First-principles data

r2SCAN+rVV10 gives polar orthorhombic HfO2 (space group 29) with cation-site Er at 6.25% and compensating O vacancies on 1.56% of the O sublattice (clamped to the polar phase's (001) plane at -2% biaxial strain, in its own lowest orientation, one quasi-random Hf30Er2O63 cell) an average Bader charge of Er of 2.20 e, an average Bader charge of Hf of 2.73 e and an average Bader charge of O of -1.37 e.